YLF (lithium yttrium tetrafluoride), gap: G0W0; G₀W₀@r2SCAN; minimum vertical gap from one-shot GW before the excitonic correction: 12.53 eV